{"formula": "tetragonal Nb1 Ru4 Y3", "sg": "P4/mmm", "case": "neutral point defect V_Ru (9-fold site), supercell size: 32 atoms, reference: pure elements", "xc": "SevenNet-l3i5 (machine-learned potential)", "ΔEf [eV]": 1.25}
{"formula": "orthorhombic Al2 As3 In1", "sg": "Pmn2₁", "case": "(100) face, t_film = 4.1 Å", "xc": "HSE06", "VBM depth below vacuum [eV]": 5.96}